Crystal, Space group, Case, Functional, Remark, Surface energy per unit area [J/m²]
RuRh4Pt4(100) surface, I4/mmm, 12.2 Å thick, GGA-PBEsol, -, 2.6
La2PtSn2, C2/m, "(010) surface, 7.0 Å film", rev-vdW-DF2, doubtful: it includes the strain energy of another functional's geometry, 1.2